optB88-vdW run on Pt2GeSi (space group Pmma) finished: V/N = 16.0 Å^3/atom
PET-OMAD-S (machine-learned potential) run on Cd3STe2 (space group I-4m2, #119), biaxial ε∥ = +1%, (100) plane finished: V/N = 31.1 Å^3/atom
PET-MAD-S 1.6 (machine-learned potential) run on ordered InAs0.5Sb0.5 (space group P-4m2, #115) finished: V/N = 25.3 Å^3/atom
PBE+D3(BJ) run on ordered In0.75Ga0.25Te0.5Se0.5 (space group P3m1, #156) finished: V/N = 30.8 Å^3/atom